At the HSE06 ΔSCF on r²SCAN+rVV10 geometries level, a C atom (in a molecule with no bond to the surface; bonded to 2 H, O and C; one of 3 alike) of intact adsorbed (3-aminopropyl)triethoxysilane on amorphous SiO2 with 4.1 Si-CH3 per nm² (coverage 0.69 per nm²) (remark: its lab check passed, but had no case like this; one small patch, and a learned potential made the glass) shows a core-level C 1s binding energy (from the vacuum level of the adsorbate-free surface, calibrated to one measured line) of 291.63 eV.
According to LAK on r²SCAN geometries, a Zn atom (bonded to 4 O; 2.33 Å from the defect) at interstitial H (charge +1; as a hydroxyl; nearest metals Zn at 2.3 Å, In at 2.5 Å, Zn at 2.8 Å, In at 2.9 Å and Zn at 3.1 Å) in amorphous InGaZnO4 (cooled at 270 K/ps) (remark: such values missed their lab check; a learned potential made the glass) has a quadrupole coupling C_Q of ⁶⁷Zn of 19.7 MHz.